Computed values

| Formula | Space group | Case | Functional | Remark | Energy of substitution [eV] |
|---|---|---|---|---|---|
| FeGe2 | I4/mcm | Sn substituting for Ge, 1 in 16 | LDA | doubtful: it includes the strain energy of another functional's geometry | 0.70 |
| Ir₃Si | I4/mcm | substitutional cobalt on the silicon site, 1 in 8 | HSE06 | doubtful: it includes the strain energy of another functional's geometry | 2.54 |
| MgO₂ | Pa-3 | substitutional gallium on the magnesium site, 1 in 16 | r2SCAN+rVV10 | - | 4.16 |
| GaCoY | P31m | substitutional indium on the gallium site, 1 in 9 | r2SCAN | doubtful: the cells may differ in a second way, such as a distortion that only some of them made, so their differences needn't come from the stated change | 0.31 |
| δ-Ni₂Al₃ | - | substitutional bismuth on the nickel site, 1 in 12 | r2SCAN | - | 4.62 |
| johachidolite AlCaB₃O₇ | - | substitutional cadmium on the aluminum site, 1 in 4 | PET-OMat-S+D3(BJ) (machine-learned potential) | - | 6.98 |
| Sn₄TaSe₁₀ | P-3m1 | substitutional arsenic on the selenium site (site 2 of 5), 1 in 30 | optB88-vdW | doubtful: it includes the strain energy of another functional's geometry | 1.42 |
| Al6P2As3Sb | P3m1 | Ge substituting for As (site 3 of 3), 1 in 9 | r2SCAN+D3(BJ)-ATM | - | 1.87 |
| wadsleyite-type Zn₂SiO₄ | - | substitutional cobalt on the zinc site (site 2 of 3), 1 in 8 | PBEsol | - | 1.83 |
| Pb₃O₄ | Pbam | substitutional iridium on the lead site (site 1 of 2), 1 in 12 | PBEsol | - | 0.34 |
| SnGe₂Si₃N₈ | R-3m | substitutional oxygen on the nitrogen site (next to 1 Ge and 3 Si), 1 in 16 | HSE06 | doubtful: the cell isn't fully relaxed | -1.43 |
| Fe₁₁Si₅ | Pm-3m | substitutional lithium on the iron site (next to 8 Fe), 1 in 22 | r2SCAN | - | 0.99 |
| Pd₅Ba | P6/mmm | substitutional zinc on the palladium site (8-fold site), 1 in 30 | r2SCAN | - | -0.98 |
| anatase TiO₂ | - | substitutional lanthanum on the titanium site, 1 in 10 | r2SCAN+rVV10 | - | 3.77 |
| CsC₂O₂ | C2/m | substitutional nitrogen on the carbon site, 1 in 16 | PBEsol | - | 1.76 |
| Sb₄AsTe₇ | P-3m1 | substitutional germanium on the arsenic site, 1 in 4 | rVV10 | - | -0.60 |
| Al₁₁PdLa | C2/m | substitutional copper on the palladium site, 1 in 4 | HSE06 | doubtful: it includes the strain energy of another functional's geometry | 1.93 |
| Zn₅CuHf₆ | C2/m | substitutional gold on the zinc site (site 1 of 3), 1 in 10 | r2SCAN+SOC | doubtful: it includes the strain energy of another functional's geometry | -0.39 |
| Zn₂Au₂Sr | Cmme | substitutional silver on the zinc site (4-fold site), 1 in 12 | PBEsol | - | 0.37 |
| shandite-type Pb₂Pd₃Se₂ | - | substitutional antimony on the lead site (6-fold site), 1 in 8 | HSE06 | doubtful: it includes the strain energy of another functional's geometry | 0.51 |
| CrNb₅CN₅ | Pm | substitutional tantalum on the niobium site (site 2 of 5), 1 in 10 | r2SCAN+rVV10 | not the ground state | 0.10 |
| ZrO2 | P42/nmc | Pt substituting for Zr, 1 in 16 | LDA | doubtful: it includes the strain energy of another functional's geometry | 10.67 |
| Al | P31m | indium on a lattice site (site 1 of 4), 1 in 54 | MACE-MPA-0 (machine-learned potential) | - | 0.80 |
| Ba2NbIrO6 | Fm-3m | Rb substituting for Ba, 1 in 6 | vdW-DF-cx | doubtful: it includes the strain energy of another functional's geometry | 3.10 |